We ran PBEsol on r²SCAN geometries on the recoil ejection of H from the surface of initially bare Cu(111), then modified (added H: 9.1 per nm²) (kick along the outward normal to the H atom, which has 3 H-Cu bonds to the surface and is outermost, 0.66 nm² cell at 0 K) (remark: the same calculation in r2SCAN missed its lab check on differences between elements' cohesive energies) and found that its unrelaxed removal energy of neutral H (all atoms fixed) is 2.73 eV. When the recoil ejection of F from the surface of initially bare amorphous HfO2, then modified (O replaced by 2 F: 0.8 per nm²) (kick along the outward normal to the F atom, which has 2 F-Hf bonds to the surface and lies 0.57 Å below the highest atom, 1.19 nm² cell at 0 K) is calculated with PBEsol on r²SCAN geometries (remark: not checked against measurements; a learned potential made the glass), the unrelaxed removal energy of neutral F (all atoms fixed) is 7.71 eV. When the recoil ejection of F from the surface of Si0.5Ge0.5(100) (2×1), H-capped on every dimer atom, with 4.9 nm⁻² of the H exchanged for F (F recoil perpendicular to and away from the surface, outermost site, 1 F–Si surface bond, cell area 1.22 nm², 0 K) is calculated with HSE06 on r²SCAN geometries (remark: not checked against measurements), the unrelaxed removal energy of neutral F (all atoms fixed) is 6.58 eV. We ran PBEsol on r²SCAN geometries on the recoil ejection of Ti from the surface of initially bare TiN(100), then modified (added O: 8.4 per nm²) (kick along the outward normal to the Ti atom, which has 1 Ti-N and 4 Ti-O bonds to the surface and lies 0.25 Å below the highest atom, 0.71 nm² cell at 0 K) (remark: not checked against measurements; the free atom's calculated spin isn't the real one's) and found that its unrelaxed removal energy of neutral Ti (all atoms fixed) is 18.89 eV.